First-principles data

| Compound | Space group | System | Theory | Remark | Result | experimental value |
|---|---|---|---|---|---|---|
| orthorhombic SrPbO3 | #62 | (010) surface | r²SCAN | - | specific surface energy 1.0 J/m^2 | - |
| Zr2HgIn3 | #65 | (010) surface | r²SCAN | - | WF 4.2 eV | - |
| Tl16Hg7TcTe16 | #1 | - | r²SCAN | - | ρ 8.01 g/cm^3; energy relative to competing phases 70 meV per atom; cohesive energy per atom 2.21 eV per atom | - |
| A15 Mo3Ga | Pm-3n | (211) surface | r²SCAN | - | WF 4.2 eV | - |
| NbIrTe4 | #10 | - | r2SCAN+rVV10 | - | net spin moment 0.0 Bohr magnetons per atom | - |
| LaFe9Ga4C | #140 | - | r²SCAN | - | bulk modulus K 130 GPa | - |
| Ni3PdGe4 | P21/m | - | r²SCAN | - | ρ 8.48 g/cm^3; energy relative to competing phases 17 meV per atom; cohesive energy per atom 4.48 eV per atom; N(EF) 0.31 per eV per atom | - |
| GdHgCd2 | #63 | (010) surface | r²SCAN | on (010), next to Cd and Gd | r2SCAN activation energy for H2 dissociation from the gas phase 0.36 eV; EFS(H2 dissociation, adjacent fragments, r²SCAN) 0.06 eV; energy of the H2 dissociation transition state with the r2SCAN functional 0.36 eV | - |
| LiCaZn2Ge2 | #164 | - | r²SCAN | - | cell volume per atom 18 Å³/atom | - |
| ScZr3O | Pm-3m | (100) surface | r²SCAN | - | ΔE_F* (r2SCAN) -2.992 eV | - |
| Zn4Se3S | #160 | F at an interstitial site | the study of a defect in DD-RSH-CAM (in r2SCAN's lattice) | - | DD-RSH-CAM donor ionization energy 2.55 eV; EA − E_VBM of the defect (DD-RSH-CAM) 0.56 eV; min(ET − EV, EC − ET) for the deepest defect level in DD-RSH-CAM 0.56 eV | - |
| Y2PtZn | #11 | - | r²SCAN | - | elastic shear modulus 24 GPa; E 65 GPa | - |
| SnGeNb2(PO4)6 | #146 | (0001) surface | r²SCAN | - | specific surface energy 1.2 J/m^2 | - |
| cubic NiO | - | (100) surface | r2SCAN+U+rVV10 | - | EA (semi-local DFT) 1.87 eV; ionisation potential from a semi-local functional 5.32 eV | NiO (Fm-3m): electron affinity 1.8 eV (given as conduction band level), ionisation energy 5.4 eV |
| Ge3SiO8 | #154 | Ni at an interstitial site | r2SCAN, against HSE06's band edges | - | defect donor level below the conduction band edge 1.13 eV; energy separation between the deepest defect level and the nearest band edge 2.70 eV | - |
| DyCd8 | I4/mmm | - | r²SCAN | - | bulk modulus K 60 GPa | - |